Simulation summary

## Hf2Cu2Sn in P4/mbm
r2SCAN results
permittivity at 633 nm (ε1): 1.6
permittivity at 633 nm (ε2): 21

## B₂Mn₅NbSc₂ in P4/mbm
r2SCAN results
volume: 13.2 Å³/atom

## NaAg2F4 in I41/amd
r2SCAN results
reflectance (450 nm): 10 %
reflectance (550 nm): 7 %
reflectance (633 nm): 6 %
reflectance (650 nm): 6 %

## BaPt₂Sn₂ in P4/nmm
r2SCAN results
field gradient Vzz (Ba): 1.80 ×10²¹ V/m²
field gradient's asymmetry (Ba): 0.00
quadrupole coupling size (Ba): 10.3 MHz
highest NQR line (Ba): 5.13 MHz

## C₄H₈N₂O₄ in Pbca
r2SCAN+rVV10 results
hole mass (along b): 1.7 m_e
hole mass (along c): 5.5 m_e
hole mass (along a): 6.7 m_e

## B₃CCo₁₂Fe₄Y₄ in P6̄m2
r2SCAN results
calculated band gap: 0.00 eV

## NdS₆Sm₃ in P2₁/m
r2SCAN+rVV10 results
hole mass (at 2° from [10−1]): 0.36 m_e
hole mass (along b): 1.4 m_e
hole mass (at 4° from [101]): 2.0 m_e

## BrInO₃Te in P2₁/c
r2SCAN+rVV10 results
hole mass (along b): 2.1 m_e
hole mass (at 12° from the normal to the ab plane): 2.9 m_e
hole mass (at 12° from a): 20 m_e

## F₂O₉Sr₂Ti₄ in C2/m
r2SCAN results
field gradient Vzz (Sr): -5.23 ×10²¹ V/m²
field gradient's asymmetry (Sr): 0.86
quadrupole coupling size (Sr): 38.6 MHz
highest NQR line (Sr): 6.03 MHz
field gradient Vzz (F): 2.59 ×10²¹ V/m²
field gradient's asymmetry (F): 0.19

## Cl₄Y in C2/m
r2SCAN+rVV10 results
hole density of states mass: 19 m_e
effective density of valence states at 300 K: 2.1e+21 per cm³
distance to the next valence band: 0.04 eV

## Na3Ag3ZnF8 in R-3m
r2SCAN results
electron density of states mass: 0.60 m_e
effective density of conduction states at 300 K: 1.2e+19 per cm³
distance to the next conduction band: 3.97 eV
hole mass: 13 m_e
hole density of states mass: 20 m_e
effective density of valence states at 300 K: 2.3e+21 per cm³

## Ga₂Ni₃ in R3̄m
r2SCAN results
elastic constant (C11): 322 GPa
elastic constant (C12): 145 GPa
elastic constant (C13): 108 GPa
elastic constant (C33): 269 GPa
elastic constant (C44): 60.3 GPa
elastic constant (C14): -54.3 GPa

## Ca₂HfSe₄ in Pbam
r2SCAN+rVV10 shifted to the HSE06 gap results
calculated onset above band gap: 0.43 eV
onset of direct absorption at 10 per μm: 3.22 eV
direct absorption at 589 nm: 0.24 per μm
efficiency of an ideal solar cell 0.5 μm thick by direct absorption: 15.3 %

## Ba2ScAg3Sb4 in P-4m2
r2SCAN+rVV10 results
nearest neighbours (Ag–Sb): 2.77 Å
nearest neighbours (Sc–Sb): 2.91 Å
nearest neighbours (Ba–Sb): 3.62 Å

## Mn2P4O13 in P21/c
HSE06 results
calculated least direct gap: 3.39 eV

## Al₆LaPd in P4/mmm
r2SCAN results
interband ε2 (3 eV): 20
interband ε2 (5 eV): 6.0